Computed values

Formula  Functional  Nearest-neighbor Fe distance at the lowest-energy site [Å]  Height above the topmost atom of the clean surface at the most stable adsorption site [Å]  Atoms-in-molecules (AIM) charge at the lowest-energy site [e]  Magnitude of the adatom's Hirshfeld magnetic moment (spin only) at the lowest-energy site [Bohr magnetons]
Re monomer on Fe(100)  RPBE  2.39  1.33  -0.43  0.04